Within rVV10, a two-dimensional structure of CdAt2 (space group R-3m) (1 monolayer) (remark: doubtful) is found to have an electron effective mass of 0.20 electron masses.